Simulation summary

Task: estimate the ωB97M-V//ωB97X-D3(BJ) result for the gas-phase dissociation Rh(NH2)(OAc)2⁻ (rearranged) → Rh(OAc)2⁻ + NH2 (remark: not checked against measurements).
Answer: dissociation energy D_0 2.29 eV

Task: estimate the ωB97M-V//ωB97X-D3(BJ) result for the gas-phase dissociation ZnMe(Me-amd)⁺ → Zn(Me-amd) + CH3⁺ (Me-amd: N,N'-dimethylacetamidinato) (remark: not checked against measurements).
Answer: dissociation energy D_0 5.60 eV

Task: estimate the ωB97M-V//ωB97X-D3(BJ) result for anion dissociation (TaCl$_2$Br$_2$⁻ → TaCl$_2$Br⁻ + Br, gas phase) (remark: not checked against measurements).
Answer: dissociation energy D_0 4.25 eV

Q: What does ωB97M-V//ωB97X-D3(BJ) give for the gas-phase dissociation AlMe2(SiMe3)⁻ → AlMe2 + SiMe3⁻ (remark: not checked against measurements)?
A: The dissociation energy D_0 is 2.30 eV.

Q: What does ωB97M-V//ωB97X-D3(BJ) give for the gas-phase fragmentation of SnF(NH$_2$)$_2$⁺ to F⁺ and neutral Sn(NH$_2$)$_2$ (remark: not checked against measurements)?
A: The dissociation energy D_0 is 13.00 eV.

Q: What does ωB97M-V//ωB97X-D3(BJ) give for the gas-phase dissociation IrCp(C2Me2)(CO)⁺ → IrCp(C2Me2) + CO⁺ (C2Me2: 2-butyne) (remark: not checked against measurements)?
A: The dissociation energy D_0 is 8.43 eV.

Q: What does ωB97M-V//ωB97X-D3(BJ) give for the gas-phase dissociation NbFCl⁻ → NbF⁻ + Cl (remark: not checked against measurements; a ground state's spin is unsure)?
A: The dissociation energy D_0 is 5.43 eV.

Task: estimate the ωB97M-V//ωB97X-D3(BJ) result for the gas-phase dissociation P2⁻ → P⁻ + P (parent molecule: diphosphorus) (remark: not checked against measurements).
Answer: dissociation energy D_0 4.86 eV